compound & space group & system & theory & c-axis resistivity scaling figure of merit (ρ$_{0λ}$) [10⁻¹⁶ Ω m²] \\
\hline
Zn$_3$In$_2$ & #166 & on the lattice of Li3In2 & DFT (PBEsol) & 5.942 \\